First-principles data

compound & space group & system & method & surface energy [J/m2] \\
\hline
orthorhombic Sn$_{2}$Zr(010) surface & Fddd & - & r²SCAN & 1.1 \\
FeGa & P4/mmm & (201) surface & r²SCAN & 1.4 \\